Crystal & Symmetry & System & Method & Distance between the Al-Al neighbours that the load stretches most (at 0% tensile strain) [Å] & Distance between the Al-Al neighbours that the load stretches most (at 1% tensile strain) [Å] & Distance between the Al-Al neighbours that the load stretches most (at 2.5% tensile strain) [Å] & Distance between the Al-Al neighbours that the load stretches most (at 5% tensile strain) [Å] & Distance between the Al-Al neighbours that the load stretches most (at 7.5% tensile strain) [Å] & Distance between the Al-Al neighbours that the load stretches most (at 10% tensile strain) [Å] \\
\hline
AlTi$_{2}$C & P6$_{3}$/mmc & MAX phase, [2$\bar{1}$$\bar{1}$0] uniaxial tension, transverse stresses relaxed & r²SCAN & 3.055 & 3.085 & 3.131 & 3.207 & 3.284 & 3.360 \\